DFT results

Q: What does RPBE + transition-state theory with r2SCAN vibrations give for the Si vacancy on Rh/Si-terminated MnP-type RhSi(101) (top atoms shifted to the lowest form found in the cut's own cell) (remark: the same calculation in r2SCAN missed its lab check on pure metals' adatoms)?
A: The log10 of the defect's own diffusion coefficient in cm²/s at 300 °C (along [010]) is -7.0, the log10 of the surface mass-transport diffusivity δD in cm³/s at 100 °C (along [010], stoichiometric crystal) is -27.9, the log10 of the surface mass-transport diffusivity δD in cm³/s at 300 °C (along [010], stoichiometric crystal) is -21.9 and the log10 of the surface mass-transport diffusivity δD in cm³/s at 400 °C (along [010], stoichiometric crystal) is -20.2.

Q: What does RPBE + transition-state theory with r2SCAN vibrations give for Lu on Si's site paired with one Si vacancy in LuSi (Cmcm) (remark: the same calculation in r2SCAN missed its lab check on diffusion in compounds; a lower path may exist)?
A: The log10 of the defect's own diffusion coefficient in cm²/s at 300 °C (along b) is -31.9.